Calculated properties

* Al2SiGeTe6 [Cm]: rVV10 mean electron mass 0.10 electron masses
* Hf3Te2 [I4/mmm], under biaxial strain of +0.75% in the (001) plane: HSE06+D3(BJ) volume 23.0 Å³ per atom
* Ba4Te3S [Pm-3m]: PBEsol mean electronic relative permittivity 5.980, long-wavelength refractive index (mean over directions) 2.446, birefringence (extraordinary less ordinary index) 0.000
* BaPdGe3 [I4mm], -3% [110] uniaxial strain: PBEsol density of states within about 0.2 eV of the Fermi level 0.363 states/eV per atom, energy relative to the unstrained cell 5.868 meV/atom, uniaxial stress, positive in tension -3.055 GPa